Computed values

[r²SCAN+rVV10] Ca-doped monoclinic ZrO2 (P21/c) with Ca on 6.25% of cation sites and charge-compensating vacancies on 3.12% of O sites, in-plane cell vectors of the polar phase's (001) plane scaled by 0% biaxial strain, own orientation of lowest energy, one special quasi-random Zr30Ca2O62 cell (remark: not checked against measurements): mean static relative permittivity at constant strain = 19.0, static permittivity normal to the film at fixed strain, with its long axis along the film's normal and its twofold axis in the film's plane = 16.4, mean optical dielectric constant = 4.75, smallest principal component of the clamped static dielectric tensor = 16.2, intermediate principal value of the clamped static dielectric tensor = 20.1, highest principal static relative permittivity at constant strain = 20.6
[DFT-LDA] aluminum and tungsten co-doped HfO2, monoclinic P21/c polymorph, 6.25% and 3.12% of cation sites respectively, 0 GPa, Hf29Al2WO64 quasirandom supercell, single configuration: mean static relative permittivity at constant strain = 18.0, smallest principal component of the clamped static dielectric tensor = 14.8, intermediate principal value of the clamped static dielectric tensor = 18.7, highest principal static relative permittivity at constant strain = 20.6